First-principles data

| Formula | Space group | System | Functional | Remark | Result |
|---|---|---|---|---|---|
| B2 IrAl | Pm-3m, No. 221 | (1 1 0) surface plane, 16.9 Å thick film | r2SCAN | doubtful: it includes the strain energy of another functional's geometry | surface energy γ 1.96 J/m² |
| TiBrCl | P4/nmm, No. 129 | - | LDA | doubtful: the cell is unstable against strain in DFT | single-crystal elastic constant C11 91.13 GPa; single-crystal elastic constant C12 104.4 GPa; single-crystal elastic constant C13 15.15 GPa; single-crystal elastic constant C33 179.3 GPa; single-crystal elastic constant C44 15.80 GPa |